First-principles data

| compound | space group | system | method | remark | result |
|---|---|---|---|---|---|
| PdNi3Ge4 | Pm, No. 6 | at 15 GPa | PET-OMat-S (machine-learned potential) | - | cell volume per atom 13.1 A^3/atom |
| Cd3Zn3S5Se | P3m1, No. 156 | +1% uniaxial strain along [11-20] | DFT-LDA | - | electron effective mass 0.12 mₑ |
| wurtzite Si0.5Ge0.5 | P63mc, No. 186 | +2.4% uniaxial strain along [11-20], other dimensions held | GFN1-xTB (tight binding) | - | softest optical mode frequency at q = 0 (negative if unstable) 64.23 cm⁻¹ |
| TaW | Cmmm | -1.2% biaxial strain in the (001) plane | rev-vdW-DF2 | without LO-TO splitting | highest-frequency Γ mode without LO–TO splitting 199 cm⁻¹ |
| VW3 | Cmmm, No. 65 | +2.4% biaxial strain in the (010) plane, other dimensions held | r²SCAN | without LO-TO splitting | highest-frequency Γ mode without LO–TO splitting 238 cm⁻¹ |
| ordered Ga1.5Al0.5O3 | Cm, No. 8 | +0.75% uniaxial strain along [001] | GGA-PBE | - | cell length a 12.33 Å; unit-cell edge length b 3.057 Å; cell length c 5.869 Å; D_calc 5.132 g/cm3; mean nearest-neighbour distance 1.855 Å; d_min(Ga–first shell) 1.844 Å |
| L12 Ni3Pd | - | - | WC | - | softest optical mode frequency at q = 0 (negative if unstable) 199.7 cm⁻¹ |
| lithium bromide | - | nanosheet | GGA-PBEsol | - | IP 7.33 eV |